* fluorinated m-HfO$_2$(001) with 7.6 bridging F/nm², surface Hf atom (bonded to 4 O and 2 F, and to N of the adsorbate; 1.1 Å below the adsorbate-free surface's top heavy atom) beside intact adsorbed N2, θ = 0.95 nm⁻²: r2SCAN ΔSCF on r2SCAN+rVV10 geometries (remark: its lab check passed, but had no case like this; one of several forms of this termination; the surface is metastable, as it has a lower form; its calibration, in a metal, may not carry over; less sure for a transition metal in a compound) binding energy E$_b$ of the hafnium 4f7/2 level with respect to the vacuum level of the surface without adsorbates (calibrated to one measured line) 22.78 eV